Compound; Case; Theory; Remark; log10 of the site-normalized forward rate constant in s⁻¹ at unit coverages, 200 °C; log10 of the site-normalized forward rate constant in s⁻¹ at unit coverages, 300 °C; log10 of the site-normalized forward rate constant in s⁻¹ at unit coverages, 400 °C; log10 of the reverse rate coefficient in s⁻¹ per surface site at 300 °C, for unit coverages of the reacting species
the reaction N(CH3)2* + HCOOH* → HN(CH3)2* + HCOO* on Mo(110); -; harmonic transition-state theory on r²SCAN+rVV10//rev-vdW-DF2; the same calculation in rev-vdW-DF2 missed its lab check on barriers; 5.8; 7.1; 8.0; 3.7
the reaction Ru(dmpd)* + O* → Ru* + CH3C(CH2)CHC(CH2)(CH3)O* on Ru(10-15); dmpd: 2,4-dimethylpentadienyl; harmonic transition-state theory on RPBE//rev-vdW-DF2; "a much lower path may exist; an earlier saddle may be higher"; -13.0; -8.5; -5.4; 6.5